PBEsol on r²SCAN geometries run on orthorhombic ZrSi₂ (zirconium disilicide) [Cmcm], Mn hopping between interstitial positions, axis convention c < a < b (remark: not checked against measurements) finished: in-plane migration barrier, (010) plane = 4.03 eV, upper bound on the 3D migration barrier = 5.55 eV, solution energy at the highest saddle point, relative to bulk Mn = 3.44 eV
PBEsol on r²SCAN geometries run on hexagonal MoC (molybdenum monocarbide) [P-6m2], Mn hopping between interstitial positions (remark: not checked against measurements) finished: in-plane migration barrier, (001) plane = 1.33 eV, upper bound on the 3D migration barrier = 3.37 eV, solution energy at the highest saddle point, relative to bulk Mn = 7.13 eV
PBEsol on r²SCAN geometries run on tetragonal N₃Nb₄ [I4/mmm], Au diffusion via vacancies, occupying the Nb lattice site, associated with a missing Nb atom (remark: not checked against measurements; a lower resting form in this method isn't counted; activation energies built on it missed their lab check) finished: in-plane migration barrier, (001) plane = 3.75 eV, upper bound on the 3D migration barrier = 4.78 eV, energy of the highest solute–vacancy exchange transition state above the lowest-energy solute–vacancy pair = 1.93 eV
optB86b-vdW on r²SCAN geometries run on cubic AlIr [Pm-3m], Rh diffusion via vacancies, occupying the Ir lattice site, associated with a missing Ir atom (remark: not checked against measurements; an upper bound; activation energies built on it missed their lab check) finished: migration barrier in all three dimensions = 4.56 eV, energy of the highest solute–vacancy exchange transition state above the lowest-energy solute–vacancy pair = 4.35 eV